DFT results

When a neutral O vacancy in Sr2GaTaO6 (space group Fm-3m) (40-atom cell) is calculated with HSE06 hybrid DFT, the theoretical largest Eg near the Fermi energy is 3.467 eV and the theoretical energy separation between the highest filled and lowest empty states is 3.467 eV. When rhombohedral Al6GaPAs6 (space group R3m) is calculated with HSE06 hybrid DFT, the theoretical largest Eg near the Fermi energy is 2.108 eV and the theoretical energy separation between the highest filled and lowest empty states is 2.108 eV. When the neutral V_{Se} defect (site 3 of 3) in hexagonal ordered GaSe0.75S0.25 (space group P-6m2) (48 atoms per supercell) is calculated with rVV10, the theoretical largest Eg near the Fermi energy is 0.418 eV and the theoretical energy separation between the highest filled and lowest empty states is 0.418 eV. When a neutral S interstitial in Pb2SnS2Te (space group P3m1) (36-atom cell) is calculated with r2SCAN meta-GGA, the theoretical largest Eg near the Fermi energy is 0.822 eV and the theoretical energy separation between the highest filled and lowest empty states is 0.822 eV.